Computed values

Meep, on r²SCAN with the gap of HSE06 predicts that Ca₃F₂O₁₂Ta₄ (R3̄m) has an efficiency η of a metalens zone (λ = 365 nm) of 61 %.